Calculated properties

RuPdSi4 [R-3m] (+1% biaxial strain in the (0001) plane) was studied in DFT (PBE), where its lattice parameter along the a axis equals 3.932 Å, its c equals 42.38 Å, its D_calc equals 5.615 g/cc, its mean nearest-neighbor separation equals 2.447 Å, its shortest Si–neighbor distance in the first coordination shell equals 2.397 Å and its maximum distance from Si to its first-shell neighbors equals 2.725 Å.
Pb4AlGa3Si4H4 [P3m1] was studied in MACE-MPA-0 (machine-learned potential) (remark: doubtful: it relaxed to a cell whose proportions differ from the given one's by over 8%; without LO-TO splitting), where its highest Γ-point phonon frequency equals 1245 cm^-1.
Within r2SCAN meta-GGA, a two-dimensional crystal of BiAgCl₄ (remark: doubtful) is found to have a harmonic mean of the directional hole effective masses of 1.460 m₀.
PbSc₃C [Pm3̄m] was studied in DFT (PBEsol), where its bulk modulus K equals 106 GPa.
NbTaTi₂Se₈ [C2/m] was studied in revPBE (remark: doubtful), where its DOS within ~0.4 eV of E_F equals 0.531 states/eV per atom.
Within Stillinger-Weber (force field), HgCdSSe [P3m1] is found to have a bulk modulus K of 59 GPa.
GaIn₅N₆ [P31m] (ε_[11̄00] = +2%, uniaxial) was studied in DFT-LDA, where its lattice parameter along the a axis equals 6.050 Å, its c equals 5.551 Å, its D_calc equals 6.967 g/cc, its mean nearest-neighbor separation equals 2.054 Å, its shortest In–neighbor distance in the first coordination shell equals 2.123 Å and its maximum distance from In to its first-shell neighbors equals 2.176 Å.
Pd₂CaPAs [P4mm] was studied in DFT (PBE), where its formation energy equals -0.8 eV per atom.
Within PET-OMat-S (machine-learned potential), NiCo₂Rh [Pmm2] (ε_[010] = +2.4%, uniaxial) is found to have an energy relative to the unstrained structure of 5.742 meV/atom and a uniaxial stress σ (positive in tension) of 6.531 GPa.
Within r2SCAN meta-GGA, W₅Nb₂ [C2/m] is found to have a volume per atom of 16 Å³ per atom.
Within DFT (PBE), Sn₃As₄ [P6₃/m] is found to have a volume per atom of 34 Å³ per atom.
Within HSE06 hybrid DFT, ordered Hf₀.₂₅Zr₀.₇₅O₂ [C222] is found to have a theoretical band gap E_g of 5.7 eV.
Within DFT (PBEsol), SnSi₅ [Imm2] (remark: doubtful: the gap is so narrow that the bands may be inverted) is found to have a CBM effective mass of 0.26 m₀.
Within DFT-LDA, CSi₃O₈ [P3m1] is found to have a volume per atom of 15 Å³ per atom.
Al₃Ga₃Au₂Ir₂ [Pm] was studied in PET-MAD-S 1.6 (machine-learned potential), where its bulk modulus K equals 134 GPa.
CdHg₄SeTe₄ [R3m] was studied in Stillinger-Weber (force field), where its lowest zone-centre optic mode frequency (negative when imaginary) equals 23.51 cm^-1.
Within r2SCAN meta-GGA, ordered In₀.₇₅Sc₀.₂₅N [P3m1] (with the lattice vectors of In₃AlN₄) is found to have a c13 of 145.5 GPa, a c33 of 261.7 GPa, a c44 of 41.32 GPa, a Poisson's ratio (Voigt–Reuss–Hill average) of 0.383, a polycrystalline longitudinal elastic wave velocity v_l of 6.271 km s⁻¹ and a transverse acoustic velocity v_T in polycrystalline form of 2.734 km s⁻¹.
Within DFT (PBEsol), TiFe₂BaO₆ [P4/mmm] (remark: doubtful) is found to have a D_calc of 6.202 g/cc, a mean nearest-neighbor separation of 1.996 Å, a lattice parameter along the a axis of 3.774 Å, a c of 7.384 Å and a mean distance between the titanium site and the 12 closest atoms of 2.510 Å.
Within PET-OMat-S (machine-learned potential), Al₂W₃Zr₃C₄ [P3̄m1] is found to have a c44 of 133.2 GPa.
When unstrained Fe0.5Co0.5 (alloy) is measured, the ordered moment is 2.9 μB (for Fe, neutron diffraction). CoFe [Cmm2] (+1.5% biaxial strain in the (010) plane) was studied in DFT (PBEsol), where its density of states at the Fermi level equals 1.064 states/eV per atom, its spin polarisation in the vicinity of the Fermi level equals -64.63 %, its maximum site-projected spin moment equals 2.534 μ_B and its average in-plane stress (tensile positive) equals 5.699 GPa.
Ga₅InP₅As [P3m1] (ε_[0001] = +2%, uniaxial) was studied in DFT (PBE), where its average lateral strain equals -0.344 %.
Al₂Ga₂InAs₅ [Cm] (ε_[010] = +2%, uniaxial) was studied in DFT-LDA, where its CBM effective mass equals 0.02 m₀.
InCsOS [Pmm2] (at a pressure of 4.5 GPa) was studied in HSE06@PBE, where its theoretical min. direct gap equals 1.680 eV.
Within optB88-vdW, MoW₃S₄Se₄ [Pmm2] ((010) biaxial strain, ε = +1%) is found to have a theoretical band gap E_g of 0.6 eV.
GaAlPAs [P3m1] (+1% biaxial strain in the (0001) plane, other dimensions held) was studied in GFN1-xTB (tight binding), where its energy relative to the unstrained structure equals 2.139 meV/atom and its average in-plane stress (tensile positive) equals 1.504 GPa.
A sheet of InS (+1% biaxial strain in its plane) was studied in HSE06@PBE, where its IP equals 6.2 eV.
Within MACE-MPA-0 (machine-learned potential), HfSn₂Mg₂O₈ [C2/m] is found to have a formation energy of -2.5 eV per atom.
CaCuOS [Pmmm] (at 15 GPa) was studied in DFT (PBE), where its maximum distance from Ca to its first-shell neighbors equals 2.676 Å and its volume change equals -15.21 %.
GaAgCs₂Cl₆ [P3̄m1] (uniaxial [0001] strain of +2.4%, laterally clamped) was studied in DFT (PBE) (remark: doubtful), where its harmonic mean of the directional hole effective masses equals 4.517 m₀.
Within r2SCAN meta-GGA, MoAs [P63/mmc] is found to have a D_calc of 8.776 g/cc, a mean nearest-neighbor separation of 2.548 Å, a lattice parameter along the a axis of 3.349 Å, a c of 13.31 Å and a mean distance between the arsenic site and the 6 closest atoms of 2.551 Å.
Within PET-OMat-S (machine-learned potential), ordered Hf₀.₄Zr₀.₆C [R3̄m] is found to have a volume per atom of 13 Å³ per atom.
Measurements on Pt2Si (I4/mmm) find a formation enthalpy of -213 kJ/mol (298 K). diplatinum silicide [Fm3̄m] was studied in MACE-MPA-0 (machine-learned potential), where its formation energy equals -0.7 eV per atom.